[HSE06 hybrid DFT] nitrogen substituting for oxygen in amorphous InGaZnO4 with a low density of 5.24 g/cm³, site: O, original bonds: O–Ga 1.81 Å, O–Ga 1.85 Å, O–Zn 2.01 Å (remark: a learned potential made the glass; not checked against measurements, and a related check on crystals missed; the RPA puts such levels lower in energy; one site in one model; may include the glass's own relaxation; includes a lasting rearrangement of the glass): Ec − ε(+1/-1) = 0.95 eV
[r2SCAN meta-GGA] Cu (No. 225), Cl at an interstitial site (remark: not checked against measurements; may not be converged with the cell's size): relative formation energy of Cl (most stable site = 0) = 2.40 eV
[ωB97M-V/SMD//B3LYP-D4 with 12 explicit outer waters and a learned potential's vibrations] aqueous conversion of [Zr(NO3)(OH)3(H2O)2] (octahedral, singlet, ligand bound by 1 O) to [Zr(NO3)(OH)3(H2O)3] (capped octahedral, singlet, ligand bound by 1 O), balanced by liquid water; ligand, in any protonation state: nitrate (remark: not checked against measurements; unsure by about 10 kJ/mol): ΔG⦵ at 25 °C = 15.0 kJ/mol
[r2SCAN meta-GGA] β-Ga2O3 (C2/m) with Sn on 2.5% of the Ga sites (9.5×10²⁰ cm⁻³), periodic array of neutral dopants, site beside 6 O, at the undoped r2SCAN lattice, no spin-orbit coupling (remark: the same calculation in HSE06 missed its lab check): m*_opt along a (rigid-band model of the undoped host at the same electron density) = 0.436 m_e, electron optical effective mass along b from the rigid bands of the pristine host at equal carrier density = 0.424 m_e, electron optical effective mass perpendicular to both a and b from the rigid bands of the pristine host at equal carrier density = 0.417 m_e
[ωB97X-D3(BJ)] gaseous MoOF⁻, triplet, anion of: fluorooxomolybdenum: Mo partial atomic charge (Hirshfeld) = -0.12 e, O partial atomic charge (Hirshfeld) = -0.50 e, F partial atomic charge (Hirshfeld) = -0.39 e, integrated spin density on the Mo atom (Hirshfeld partitioning) = 2.03, integrated spin density on the O atom (Hirshfeld partitioning) = -0.05, integrated spin density on the F atom (Hirshfeld partitioning) = 0.02
[rev-vdW-DF2] CH3CH(CH3)CHC(CH3)CH3 adsorbate on Ru(10-15): vibrational zero-point energy change accompanying adsorption = -0.06 eV, net Bader charge of the adsorbate = -0.18 e, change in work function due to adsorption of one adsorbate per 1.35 nm² = -0.82 eV, maximum harmonic vibrational wavenumber of the adsorbate = 3027 cm⁻¹
[LC-ωPBE-D3(BJ)/SMD//B3LYP-D4] breaking of the Si-O bond in a cluster model of SiO2, Si(OH)3-OSi(OH)3, on reaction with F⁻ in the aqueous phase, explicit solvation by 3 further H2O, 1 mol dm⁻³ etchant, by an associative mechanism (remark: this method missed its lab check): reactant-complex free energy at 25 °C, referenced to the free reactants = -1.1 kJ/mol, G_rel of the 1st TS (forming Si–F bond, 25 °C, zero at separated reactants) = 32.0 kJ/mol, free energy of the adduct intermediate relative to the isolated reactants at 25 °C = 17.0 kJ/mol, free energy of the second transition state (Si–O bond breaking) relative to the isolated reactants at 25 °C = 61.9 kJ/mol, ΔGPC relative to isolated reactants (T = 25 °C) = 32.7 kJ/mol
[r²SCAN on r²SCAN+rVV10 geometries] bare Ir(111), C atom (in C14H17Ru; bonded to 2 H and C, and to Ir of the surface) of the adsorbed product of the step Ru(EtCp)2 → C14H17Ru* + H* (Ru(EtCp)2 dissociates at a C-H bond of an ethyl's CH3), coverage 0.98 per nm² (remark: the product may have lower forms): Bader effective charge of carbon in the ground state = -0.13 e, Bader charge on core-ionised C, counting the hole's positive charge = -1.03 e, increase in the adsorbate's Bader electron population with the core hole (an overestimate of the charge transfer) = 0.74
[transition-state theory on optB88-vdW//r²SCAN+rVV10] amorphous Si3N4 with 4.3 NH2 and 4.3 NH per nm², carrying the product of N-H* + Mo(NtBu)2(NMe2)2 → N-Mo(NtBu)2(NMe2)* + HNMe2, reaction Mo(NtBu)2(NMe2)* + H2 → MoH(NtBu)(NHtBu)(NMe2)*, 2.33 nm² supercell, gas pressure 10 Pa (remark: not checked against measurements; its edge-sharing tetrahedra may be unusually reactive; one patch of a glass that a learned potential made; the slab has a lower form; with estimated vibrations): log10 of the rate constant from the adsorbed state in s⁻¹ at 250 °C = -2.4
[LC-ωPBE-D3(BJ)/SMD//B3LYP-D4 with no outer waters] the aqueous conversion of [MoO2(C2H3O3)(OH)(H2O)] (distorted octahedral, singlet, ligand bound by 1 alcohol OH and 1 carboxyl O, protonated at coordinated alcohol O) to [MoO2(C2H3O3)(OH)] (trigonal bipyramidal, singlet, ligand bound by 1 alcohol O and 1 carboxyl O, protonated at carboxyl O), balanced by liquid water; ligand, in any protonation state: glycolate (remark: not checked against measurements): ΔG⦵ at 25 °C = -1.8 kJ/mol
[r²SCAN+rVV10//rev-vdW-DF2] the reaction Ta(CH3)3Cl* → Ta(CH3)3* + Cl* on N-terminated ε-TaN(10-11) (remark: the same calculation in rev-vdW-DF2 missed its lab check): barrier height from the adsorbed reactant to the transition state = 0.12 eV
[CCSD(T)//ωB97X-D3(BJ)] dissociative electron attachment to gas-phase C2H4 yielding CH2⁻ + CH2, parent molecule: ethylene (remark: not checked against measurements): 0 K thermochemical limit for the reaction = 6.77 eV